Computed values

Formula, Space group, System, Theory, Remark, Result
gas-phase ligand-exchange reaction Al(CH3)2Cl + SiCl(CH3)3 → Al(CH3)Cl2 + Si(CH3)4, -, -, PBE0-D3(BJ)//ωB97X-D3(BJ), not checked against measurements, "activation enthalpy at 298 K (from separated reactants, singlet path) 76.5 kJ/mol"
a-Al2O3/a-InGa3Zn2O8 stack, -, O atom (bonded to 3 Al at 1.80 to 2.01 Å; 5.1 Å from the defect's centre; 3.2 Å into the amorphous Al2O3 from the interface) at an O vacancy (charge +2; 1.2 Å into the amorphous Al2O3 from the interface) in a stack, r²SCAN ΔSCF on HSE06 geometries, atoms' shifts narrowly missed their lab check; one small model of the interface; includes a wider rearrangement of the stack; atoms move off their sites, core-level O 1s binding-energy shift (relative to the same atom without the defect) 0.97 eV
ferroelectric LiTaO3, -, Ga at the Ta position, HSE06, -, "displacement of the Ga atom from the lattice site (charge +3) 0.95 Å; distance from the Ga atom to its nearest neighbour, O (charge +2) 1.80 Å; displacement of the Ga atom from the lattice site (charge +2) 0.67 Å"
rutile GeO2, P42/mnm, "Co on Ge's site, charge 0, spin 1/2, about D2h symmetry, nucleus: Co with 6 O at 1.87 Å, part of the defect and with the most spin", HSE06, -, net spin on the atom (in its Voronoi cell) 1.005 electrons; net s spin on the atom (in its PAW sphere) 0.005 electrons; net p spin on the atom (in its PAW sphere) 0.013 electrons; net d spin on the atom (in its PAW sphere) 0.981 electrons
cubic La2O3, Ia-3, interstitial Ar, HSE06, the carriers may be the host's own; a lower state may be missing; a charge may not be stable; the guest may have taken a host atom's site; a further charge may be stable; this method missed its lab check, highest stable charge 2 e
the gas-phase reaction Hf(CH3O)(MeCp)2(CH3) + Si(NH2)4 → Hf(CH3O)(MeCp)(CH3)(NH2) + Si(NH2)3(cyclo[C(CH3)CHCHCHCH]), -, second reactant: a molecular model of an amino group; surface modeled: silicon nitride, ωB97M-V//ωB97X-D3(BJ), "not checked against measurements; the saddle lies below the separated products; another of the model's groups binds in the highest saddle, which may lie too low", "activation enthalpy at 298 K (from separated reactants, singlet path) 119.8 kJ/mol"
one Sn atom on free-standing monolayer 1T-TiS2 with one S vacancy in the upper face, -, -, RPBE on r²SCAN+rVV10 geometries, the same calculation in r2SCAN+rVV10 missed its lab check, energy relative to an adatom on the pristine sheet (at its deepest site) 0.26 eV
amorphous In2O3, -, "In atom (bonded to 5 O; to 6 O without the defect; 2.13 Å from the defect) at an O vacancy (charge +2; the missing O was bonded to 3 In; nearest metals In at 2.1 Å, In at 2.2 Å, In at 2.5 Å, In at 3.4 Å and In at 3.8 Å)", HSE06 on r²SCAN geometries, "such values missed their lab check, which had only other elements; a learned potential made the glass", quadrupole coupling C_Q of ¹¹⁵In 200 MHz
corundum (Al2O3), -, "Ir at the Al position, charge -3, spin 1/2, about C1 symmetry, nucleus: Ir with 3 O at 1.98 to 2.25 Å, part of the defect and with the most spin", HSE06, "transition-metal guests' couplings missed their lab check; this charge is never the stable one; the orbital term is left out, and may be large; the isotropic part lacks core polarization; in a test radical the isotropic part was over 25% off the all-electron value", axial ¹⁹³Ir hyperfine coupling b (A∥ = a + 2b) -14.9 MHz
surface-hydroxylated m-ZrO2(001) (7.5 OH_br/nm²), -, "C atom (in C9H24N3Zr; bonded to 3 H and C; one of 3 alike) of the adsorbed product of the step O-H* + Zr(NEtMe)4 → O-Zr(NEtMe)3* + HNEtMe, coverage 0.93 per nm²", r²SCAN ΔSCF on r²SCAN+rVV10 geometries, not checked against measurements; the product may have lower forms, core-level C 1s binding-energy shift (relative to C bonded to 3 H and C in gaseous Zr(NEtMe)4) -0.47 eV; initial-state part of the C 1s shift (relative to C bonded to 3 H and C in gaseous Zr(NEtMe)4) 0.60 eV; final-state (screening) part of the C 1s shift (relative to C bonded to 3 H and C in gaseous Zr(NEtMe)4) -1.07 eV
"I-substituted H/4H-SiC(000-1) (one H atop each outermost C, 9.2 H per nm² replaced)", -, "reaction H(surface) + 1/2 I2(g) → I(surface) + 1/2 H2(g), 0.98 nm² cell", r²SCAN+rVV10, "this method missed its lab check on metals; on the hexagonally stacked one of this polytype's two terraces; this coverage is unstable against its neighbours, or a lower structure was missed", mean reaction energy (from zero up to this coverage) 1.64 eV
GaP, F-43m, "Mg on Ga's site at the Ga core of the 30° Shockley partial, Burgers vector 1/6⟨112⟩, line along ⟨110⟩, glide plane (111), core structure: glide set, with its core atoms paired along the line, one defect per 15.4 Å of line", r2SCAN, -, "distance from Mg to its nearest atom (at the core, charge -1) 2.49 Å; Löwdin charge of Mg (at the core, charge -1) 1.44 e; distance of its best site from the core's centre (charge -1) 3.1 Å; excess Voronoi volume of its best site in the clean core (charge -1) 5.1 %"
Si-I, -, "Au-B pair (Au_Si–B_Si), net spin 1 μB at charge +1 and 2 μB at charge 0", HSE06, the spin is unsure; such values missed their lab check, "relaxation energy (charge +1, from the geometry of charge 0) 0.09 eV; Huang Rhys factor (charge +1, from the geometry of charge 0) 4.4; effective phonon energy (charge +1, along the +1/0 configuration coordinate) 20 meV; relaxation energy (charge 0, from the geometry of charge +1) 0.09 eV; Huang Rhys factor (charge 0, from the geometry of charge +1) 4.4; effective phonon energy (charge 0, along the +1/0 configuration coordinate) 20 meV"
CuAl2, I4/mcm, "unsupported 0.99-nm-thick nanosheet with (110) faces, made, 9 atomic layers, both faces Al-terminated and cut 1.35 Å above the next Al layer, with 4.9 Cl atoms/nm² adsorbed in an ordered layer on the top face, 300 K, current along [001], by projection on atomic spheres", r2SCAN, -, "share of the ballistic conductance (on the adsorbed Cl) 2.4 %; share of the ballistic conductance (layer 1 from the top, Al) 6.8 %; share of the ballistic conductance (layer 2 from the top, Al) 4.4 %; share of the ballistic conductance (layer 3 from the top, Cu) 22.9 %; share of the ballistic conductance (layer 4 from the top, Al) 5.5 %; share of the ballistic conductance (layer 5 from the top, Al) 9.6 %"
gaseous Ge(OEt), -, name: ethoxogermanium, binary-encounter-Bethe (BEB) theory on G0W0 levels//ωB97X-D3(BJ), not checked against measurements, "electron-impact ionization rate coefficient (Maxwellian electrons, kT = 2 eV) 9e-16 m³/s; electron-impact ionization rate coefficient (Maxwellian electrons, kT = 3 eV) 4.6e-15 m³/s; electron-impact ionization rate coefficient (Maxwellian electrons, kT = 5 eV) 2.1e-14 m³/s; electron-impact ionization rate coefficient (Maxwellian electrons, kT = 10 eV) 9.2e-14 m³/s"
HCOOH on Ru(10-15) precovered with C(CH2)3 (trimethylenemethane) at 2.2 per nm², -, "1.35 nm² cell, tmm: trimethylenemethane", rev-vdW-DF2, the layer rearranges into a lower form than its reference; an adsorbed state may be short-lived; the search may have missed a lower arrangement of the layer, net Bader charge on the adsorbate -0.54 e; work function change on adsorption 0.09 eV; highest harmonic wavenumber of the adsorbate 3441 cm-1
one Ca atom on free-standing monolayer 1H-MoSe2 with one Mo vacancy, -, "where it lands, in a periodic sheet of 80 atoms", HSE06+rVV10 on r²SCAN+rVV10 geometries, -, highest filled level relative to the vacuum (on the atom's side) -4.77 eV; lowest empty level relative to the vacuum (on the atom's side) -3.98 eV
HfZrO4, Pc, "Al on Zr's site next to Ta on Hf's site, polar orthorhombic phase, Hf and Zr in alternate (001) planes, charge -1, spin 1/2, about C1 symmetry, nucleus: Zr with 7 O at 2.05 to 2.31 Å, 3.43 Å from the atom with the most spin", HSE06, hardly checked against measurements for such a metal; the isotropic part lacks core polarization, axial ⁹¹Zr hyperfine coupling b (A∥ = a + 2b) 0.31 MHz
reactant complex of the gas-phase abstraction Cu(P(CH3)3)(acac) + O → Cu(CH3C(O)CHC(CH2)O)(P(CH3)3) + OH, -, triplet; acac: acetylacetonate, PW6B95-D3(BJ)//ωB97X-D3(BJ), not checked against measurements, enthalpy at 298 K relative to the separated reactants -166.5 kJ/mol
gaseous BMe2(SiMe3), -, name: dimethyl(trimethylsilyl)borane, ωB97M-V//ωB97X-D3(BJ), not checked against measurements, vertical ionization energy 8.87 eV; adiabatic ionization energy 7.93 eV
pristine titanium (0001) substrate, -, "surface Ti atom (bonded to H and 9 Ti; 0.1 Å below the adsorbate-free surface's top heavy atom; one of 2 alike) beside the adsorbed product of the step SiH4 → SiH3* + H*, coverage 0.84 per nm²", PBEsol ΔSCF on r²SCAN+rVV10 geometries, "its lab check passed, but had no case like this; the product may have lower forms", "core-level Ti 2p3/2 binding energy (from the Fermi level, calibrated to one measured line) 453.73 eV; core-level Ti 2p3/2 binding-energy shift (relative to the substrate's own line) 0.00 eV"
"In-Ga-Zn oxide (amorphous, 2:3:1 metal atomic ratio)", -, "Ga atom (bonded to 4 O; 2.70 Å from the defect) at an O vacancy (charge 0; the missing O was bonded to 2 In, 1 Ga and 1 Zn; nearest metals Zn at 1.4 Å, In at 1.8 Å, In at 2.3 Å, Ga at 2.7 Å and Ga at 3.8 Å)", r2SCAN, not checked against measurements; a learned potential made the glass; with the core hole its sign may differ, initial-state Ga 1s binding-energy shift (relative to its element's mean in the defect-free film) 0.54 eV; initial-state Ga 1s binding-energy shift (relative to the same atom without the defect) 0.30 eV
scission of the Ge-H bond of GeH3-H by HF with H3O⁺ in water, -, "3 further explicit waters, etchant at 1 mol/L, its parts already together, direct path with no adduct", ωB97M-V/SMD//B3LYP-D4, this method missed its lab check, "Gibbs energy of the reactant complex relative to the separated reactants (25 °C) 27.0 kJ/mol; Gibbs energy of the transition state relative to the separated reactants (Ge-F forms, Ge-H breaks and 3 H transfers, 25 °C) 133.8 kJ/mol; Gibbs energy of the product complex relative to the separated reactants (25 °C) 8.2 kJ/mol"
zinc blende InP, F-43m, "O at the P position, charge 0, Td symmetry, local vibrational mode: the only one, 3-fold degenerate, in a phonon gap", PBEsol at r²SCAN's lattice, "its lab check passed, but had no case like this; may depend on the cell's size and k-points", harmonic wavenumber 252 cm-1